Calculated properties

r²SCAN+rVV10 gives Ga3AsTeSe2 (Cm, monoclinic) an energy separation between the two highest valence bands of 0.44 eV.